Calculated properties

Within r2SCAN+rVV10, V₅Si₃(110) grown on AlInP₂(100) [zincblende (110)] is found to have a shortest distance across of 2.35 Å and an interface dipole of -0.280 eV. SrPd₂(100) grown on InGa₃N₄(010) [wurtzite (11-20)] was studied in r2SCAN+rVV10, where its shortest distance across equals 2.11 Å and its interface dipole equals -0.839 eV.